Calculated properties

r2SCAN run on amorphous InGaZnO4 (a-InGaZnO4), O atom (bonded to 1 In and 2 Ga; to 1 In, 1 Ga and 1 Zn without the defect; 2.53 Å from the defect) at an O vacancy holding one H (charge -1; as H on metal; the missing O was bonded to 1 In, 2 Ga and 1 Zn; nearest metals Zn at 1.8 Å, Ga at 2.2 Å, Ga at 2.4 Å, In at 2.5 Å and Ga at 2.9 Å) (remark: such values missed their lab check; a learned potential made the glass; it may ionize in a larger cell; metals trap two of the electrons, and in HSE06 such forms are almost never as stable as charge +1; includes a lasting rearrangement of the glass) finished: quadrupole coupling C_Q of ¹⁷O = 3.86 MHz, field-gradient asymmetry η = 0.12